Computed values

W5S6Se4 (Cm) was studied in GFN1-xTB (tight binding) (remark: doubtful: it relaxed to a cell whose proportions differ from the given one's by over 8%), where its harmonic mean of the directional hole effective masses equals 0.637 mₑ.
BaLi2Se2 (P-3m1) was studied in GGA-PBEsol, where its harmonic mean of the directional hole effective masses equals 0.533 mₑ, its Hill-averaged shear modulus G_H equals 23.11 GPa, its Young's modulus E in the Hill approximation equals 57.11 GPa, its elastic stiffness c11 equals 60.51 GPa and its elastic stiffness c12 equals 17.16 GPa.
Within MS0, PbThRb2S4 (P2/m) is found to have a harmonic mean of the directional hole effective masses of 0.633 mₑ.
Within TASK, CuLi2P (F-43m) is found to have a harmonic mean of the directional hole effective masses of 0.278 mₑ.